Calculated properties

Q: What does r²SCAN give for HfCuGeAs [P4/nmm]?
A: The CIELAB lightness L* is 74, the CIELAB a* is -2, the b* value is -1 and the CIE 1976 a,b chroma is 2.

Task: estimate the r²SCAN result for Mg3Ag8 [C2/m].
Answer: CIELAB lightness L* 94, CIELAB a* -1, b* value 23 and CIE 1976 a,b chroma 23

Q: What does r²SCAN give for MgCuAs2 [Fmmm]?
A: The CIELAB lightness L* is 67, the CIELAB a* is 2, the b* value is 1 and the CIE 1976 a,b chroma is 2.

Q: What does r²SCAN give for LaNiGe3 [I4mm]?
A: The CIELAB lightness L* is 81, the CIELAB a* is 0.00, the b* value is 4 and the CIE 1976 a,b chroma is 4.

Q: What does r²SCAN give for Hf2TiAuC [P4/mmm]?
A: The CIELAB lightness L* is 74, the CIELAB a* is 3, the b* value is -5 and the CIE 1976 a,b chroma is 6.

Q: What does r²SCAN give for Er4Ni2InGe4 [C2/m]?
A: The CIELAB lightness L* is 76, the CIELAB a* is -1, the b* value is 3 and the CIE 1976 a,b chroma is 3.

Task: estimate the r²SCAN result for BaGaAl [P4/nmm].
Answer: CIELAB lightness L* 79, CIELAB a* 0.00, b* value 2 and CIE 1976 a,b chroma 2

Q: What does r²SCAN give for Fe3GaGe2 [P6/mmm]?
A: The CIELAB lightness L* is 78, the CIELAB a* is -1, the b* value is 4 and the CIE 1976 a,b chroma is 4.